r²SCAN predicts that rhombohedral Ta4C2N (#166) has an absorptive part of the interband relative permittivity at 0.5 eV of 54, an absorptive part of the interband relative permittivity at 0.75 eV of 33, an absorptive part of the interband relative permittivity at 1 eV of 30, an absorptive part of the interband relative permittivity at 1.25 eV of 25, an absorptive part of the interband relative permittivity at 1.5 eV of 20 and an absorptive part of the interband relative permittivity at 2 eV of 22.

r²SCAN predicts that monoclinic SrLa2RhO6 (#14) has a formation energy per atom of -2.7 eV/atom.

r2SCAN+U predicts that monoclinic NaFe2Mo2O8(OH)·H2O (#8) has an average iron spin moment with its induced spin polarisation included of 4 μB.

r2SCAN+U gives orthorhombic Li2VBr4 (#65) a conduction-band effective mass of 2.40 mₑ.

r2SCAN+rVV10 predicts that triclinic C12H10Ho2O16 (#2) has a 45 component of the elastic stiffness tensor in Voigt notation of 7.0 GPa, a 46 component of the elastic stiffness tensor in Voigt notation of 2.1 GPa and a 56 component of the elastic stiffness tensor in Voigt notation of 7.4 GPa.

r²SCAN predicts that monoclinic Li2Dy2ZrS6 (#12) has an electron DOS effective mass of 1.5 mₑ, an effective density of states in the conduction band at 300 K of 4.6e+19 per cm³, an energy distance from the lowest conduction band to the next of 0.28 eV, a hole effective mass mp* of 1.0 mₑ, a valence-band density-of-states effective mass of 2.8 mₑ and a VB effective density of states at 300 K of 1.2e+20 per cm³.

r2SCAN+U gives rhombohedral Ca2HoUO6 (#146) an effective mass of conduction electrons within the a–b plane of 7.1 mₑ and an electron effective mass me* along the c direction of 5.8 mₑ.

r2SCAN+U gives triclinic C16H12K2N4O22U (#2) a 45 component of the elastic stiffness tensor in Voigt notation of -3.8 GPa, a 46 component of the elastic stiffness tensor in Voigt notation of -0.1 GPa and a 56 component of the elastic stiffness tensor in Voigt notation of 1.0 GPa.

r²SCAN predicts that rhombohedral AgAu4Zn10 (#166) has an optical dielectric constant (real part, 633 nm) of -17 and a dielectric loss factor ε″ at 633 nm wavelength of 7.0.

r²SCAN predicts that LaBO3 (Pnma) has an energy separation ΔE to the next valence band of 0.00 eV.

r2SCAN shifted to the HSE06 gap predicts that monoclinic Li2BiSbSe4 (#10) has a n(589 nm) for E ⊥ bc of 4.01, a refractive index along the c axis at 589 nm of 4.73 and a refractive index at 589 nm for light polarized along b of 4.76.

r2SCAN+U+rVV10 gives trigonal Cs3Cu2MnCl9 (#164) a Cu atomic magnetic moment μ(Cu) of -0.51 μB and a Mn atomic magnetic moment μ(Mn) of 4.32 μB.

r2SCAN+rVV10 predicts that orthorhombic Cr2S2IBr (#25) has a volume of 24 Å^3/atom.

r²SCAN gives tetragonal Pr3Cu2CmO8 (#99) a closest Cu–O contact distance of 1.98 Å, a closest curium–oxygen separation of 2.32 Å and a closest Pr–O contact distance of 2.35 Å.

r²SCAN gives ZrTa3Ru4 (Pmmm) an optical dielectric constant (real part, 633 nm) of 10 and a dielectric loss factor ε″ at 633 nm wavelength of 17.

HSE06 predicts that monoclinic Li4RhIrO6 (#5) has a calculated energy band gap of 1.1 eV.

r2SCAN+rVV10 predicts that tetragonal Sc2SbTe (#123) has a formation energy per atom of -1.2 eV/atom.

r²SCAN gives tetragonal Rh2ZnGa2 (#127) an optical dielectric constant (real part, 633 nm) of 1.4 and a dielectric loss factor ε″ at 633 nm wavelength of 14.

r²SCAN gives orthorhombic FeGeAsO (#26) a net magnetization of 0.0 μ_B/atom.

r²SCAN predicts that orthorhombic LaPd2Au10 (#69) has a N(EF) of 0.33 per eV per atom.

r2SCAN+rVV10 predicts that LiRaP (Pnma) has an energy above hull (E_hull) of 0.0 meV per atom, an E_coh of 3.28 eV/atom, a mass per unit volume of 5.33 g/cm^3 and an energy of formation including the spin-orbit interaction of -0.998 eV/atom.

r²SCAN gives monoclinic CuMg(SO4)2 (#14) an electron DOS effective mass of 14 mₑ, an effective density of states in the conduction band at 300 K of 1.3e+21 per cm³, an energy of the next same-spin conduction band above the lowest conduction band of 4.24 eV, a hole effective mass mp* of 3.5 mₑ, a valence-band density-of-states effective mass of 3.8 mₑ and a VB effective density of states at 300 K of 1.9e+20 per cm³.

r²SCAN predicts that monoclinic CaAu2Sn2 (#12) has a formation energy per atom of -0.5 eV/atom.

r2SCAN+U predicts that monoclinic CrV5O12 (#5) has a VBM offset between the two spin channels of 1.99 eV and an E_CBM(opposite spin) − E_CBM of 0.70 eV.